C7H10FO7PS (P-1, no. 2)
functional: r2SCAN+rVV10
m* of holes at 3° from the c-axis: 9.9 mₑ
hole effective mass at 20° from the b axis: 42 mₑ

NaSr2PuTe4 (P2/m)
functional: r2SCAN+rVV10
convex hull distance ΔE_hull: 34 meV/atom
E_coh: 4.01 eV/atom
density: 5.73 g cm⁻³
formation energy with SOC: -1.652 eV/atom

Y2GeO5 (C2/c, no. 15)
functional: DFT-r2SCAN
c-axis hole effective mass: 1.5 mₑ
b-axis hole mass m_h,b: 14 mₑ

PtNb2Se6 (C2/m, no. 12)
functional: r2SCAN+rVV10
PDOS(E_F) of platinum 5d orbitals per eV per atom of Pt: 0.090
PDOS(E_F) of niobium 4d orbitals per eV per atom of Nb: 0.84
PDOS(E_F) of selenium 4p orbitals per eV per atom of Se: 0.20

Ag8Te (I4/mmm)
functional: DFT-r2SCAN
mean net atomic charge of Ag from Bader analysis: 0.03 e
mean net atomic charge of Te from Bader analysis: -0.28 e

Al3AgCa (Cmcm, no. 63)
functional: DFT-r2SCAN
bare conduction-electron plasma energy E_p: 5.05 eV
lowest unscreened intraband plasma energy over electric-field directions: 4.60 eV
lowest plasmon frequency: 12.53 eV
total solar absorptance of an opaque surface: 38 %
luminous transmittance of a 10 nm thick film: 22 %
energy width ΔE of the hyperbolic window: 0.00 eV

BaAg2Sn (R-3m)
functional: DFT-r2SCAN
remark: metallic, and in good metals electrons carry most of the heat
electronic contribution to the thermal conductivity at 300 K (Wiedemann–Franz law): 22 W/(m K)
Pugh's ratio B/G: 2.01
P-wave velocity V_P: 3.19 km/s
S-wave velocity V_S: 1.75 km/s
mean sound speed: 1.95 km/s
Debye temp.: 190 K
minimum lattice thermal conductivity: 0.40 W/(m K)

Zn2Rh4HfMg (P4/mmm, no. 123)
functional: DFT-r2SCAN
11 component of the elastic stiffness tensor in Voigt notation: 292 GPa
12 component of the elastic stiffness tensor in Voigt notation: 103 GPa
13 component of the elastic stiffness tensor in Voigt notation: 138 GPa
33 component of the elastic stiffness tensor in Voigt notation: 253 GPa
44 component of the elastic stiffness tensor in Voigt notation: 95.0 GPa
66 component of the elastic stiffness tensor in Voigt notation: 61.9 GPa